Simulation summary

reaction of adsorbed Al(CH3)2 with adsorbed TiBr4 to give adsorbed Al(CH3)2Br and adsorbed TiBr3 on Al-terminated γ-TiAl(110) by harmonic transition-state theory on optB88-vdW//rev-vdW-DF2 (remark: the same calculation in rev-vdW-DF2 missed its lab check on barriers) => 300 °C reverse rate constant per site at unit coverages, log10(k/s⁻¹) 11.5
Ge–Si bond oxidation in GeH2(SiH3)-SiH3 (SiGe model cluster) by aqueous HO2⁻, 3 extra explicit H2O, [etchant] = 1 M, multistep oxidation pathway by ωB97M-V/C-PCM//B3LYP-D4 (remark: this method missed its lab check; the change with temperature is unreliable; ωB97M-V's barriers for Ge and SiGe are far above those from measured etch rates) => common logarithm of the transition-state theory (TST) rate per bond per second in 1 molar etchant at 80 °C 6.0
amorphous-phase Ga2O3, O atom (neighbours Ga at 1.87 Å (which has 3 O), Ga at 1.95 Å (5 O), Ga at 1.95 Å (4 O); 1.91 Å from the defect) at an O vacancy holding one H (charge 0; as H on metal; the missing O was bonded to 3 Ga; nearest metals Ga at 1.2 Å, Ga at 1.8 Å, Ga at 2.5 Å, Ga at 3.1 Å and Ga at 3.2 Å) by HSE06 on r2SCAN geometries (remark: not checked against measurements; a learned potential made the glass; this form is never the stable one in HSE06) => one-third of the trace of the ¹⁷O hyperfine tensor -33.2 MHz, principal ¹⁷O hyperfine coupling constant of smallest magnitude -18.0 MHz, ¹⁷O HFC tensor principal value of intermediate magnitude -18.2 MHz, largest-magnitude principal value of the ¹⁷O hyperfine tensor -63.5 MHz
RuOF adsorbed on Ru(0001) by r2SCAN+rVV10//rev-vdW-DF2 (remark: the same calculation in rev-vdW-DF2 missed its lab check; may be bound too weakly, as this method favours another spin) => adsorbate binding energy (negative = attractive) -5.29 eV, formation energy referenced to solid Ru and gas-phase HF, H2O and H2 0.35 eV
the gas-phase ion-pair formation e⁻ + InMe2(CH2SiMe3) → InMe(CH2SiMe3)⁺ + CH3⁻ + e⁻ by ωB97M-V//ωB97X-D3(BJ) (remark: not checked against measurements) => thermochemical threshold Eth(0 K) 8.29 eV
gaseous Si(CH2Ph)(OMe)3, name: (benzyl)trimethoxysilane by ωB97M-V without VV10//ωB97X-D3(BJ) (remark: not checked against measurements) => rotationally averaged electronic polarisability in the static limit 22.5 Å3
non-crystalline Si3N4 with 4.3 surface NH2 and 4.3 surface NH per square nanometer, reaction N-H* + Hf(NMe2)4 → N-Hf(NMe2)3* + HNMe2 (Hf(NMe2)4 = tetrakis(dimethylamido)hafnium) at a full inhibitor layer of HCOOH (bound by HCOOH + NH2* → CHO2* + NH3; 4.3 per nm²), 1.16 nm² supercell by rev-vdW-DF2//r2SCAN+rVV10 (remark: not checked against measurements; an unconfirmed saddle; its edge-sharing tetrahedra may be unusually reactive; one patch of a glass that a learned potential made; the slab has a lower form) => ETS relative to the separated reactants -0.17 eV, barrier height measured from the adsorbed state 0.70 eV, increase in TS energy caused by the inhibitor, relative to the uninhibited surface, each at its best site 0.47 eV
face-centered cubic Ir(110) with one adsorbed H atom in each surface cell, surface area per cell: 125 Å² by PBEsol with spin–orbit coupling + Boltzmann transport (remark: the same calculation in r2SCAN missed its lab check) => diffuse scattering fraction 1 - p (0 for specular scattering) 0.484, current-direction-averaged slope of film resistivity versus inverse thickness per surface, thick-film limit 3.55 μΩ cm nm, resistivity size-effect coefficient per surface, Δρ × t, thick-film limit, transport along [1-10] 2.73 μΩ cm nm, resistivity size-effect coefficient per surface, Δρ × t, thick-film limit, transport along [001] 4.38 μΩ cm nm, cross section for diffuse scattering per defect 6.0 Å², excess ρ·t over the clean surface for a normalized defect density of 1 nm⁻² 0.44 μΩ cm nm